Simulation summary

* GaInPt in F-43m: PBEsol density of electronic states g(E) within roughly 0.4 eV on either side of the Fermi level 0.430 states/eV per atom
* AlBNAs(11-20) slab in R3m, film 6.5 angstroms in thickness: LDA VBM depth below vacuum 5.1 eV
* Ca2CuO3 in Immm, (010) surface, 5.7 Å film: PBEsol electron work function 3.8 eV
* cadmium hafnate in C2/m: HSE06@PBE theoretical VBM–CBM gap 3.9 eV
* tetragonal WO3 in P4/ncc, (100) surface, 5.3 Å film: LDA theoretical VBM–CBM gap 2.6 eV [measured: bulk WO3 (γ, monoclinic I): band gap = 2.6 eV (298 K)]
* MoW2Si6 in C222, neutral V_Mo, 36-atom simulation cell, with respect to the elemental phases: PBE E_form 2.6 eV
* Sn3GeSi2N8 in Pm: PBE+D3(BJ) theoretical largest eigenvalue gap in the neighborhood of the Fermi level 1.178 eV, theoretical energy gap between occupied and unoccupied states 1.178 eV
* MgCdSe2 in R3m, (11-20) surface, 6.5 Å film: PET-MAD-S 1.6 (machine-learned potential) surface energy 0.5 J/m²
* Cd2Hg2ZnTe5 in R3m, (11-20) surface, 4.6 Å film: PBE surface energy 0.1 J/m²
* Na2AgAs in Cmcm: PET-MAD-S 1.6 (machine-learned potential) Hill shear modulus 17.13 GPa, Hill-averaged Young's modulus 42.92 GPa, Poisson's ratio (Voigt–Reuss–Hill average) 0.253, polycrystalline longitudinal elastic wave velocity v_l 3.518 km/s, transverse wave speed c_T in a polycrystalline solid 2.024 km/s, θ_D^el 236.3 K
* AgNi(11-20) slab in P-6m2, film 5.4 angstroms in thickness: r²SCAN (remark: doubtful) density of electronic states g(E) within roughly 0.2 eV on either side of the Fermi level 0.844 states/eV per atom, highest spin moment of any atom 0.752 μB
* TaSi3C4(11-20) slab in P3m1, film 4.7 angstroms in thickness: RPBE density of electronic states g(E) within roughly 0.2 eV on either side of the Fermi level 0.240 states/eV per atom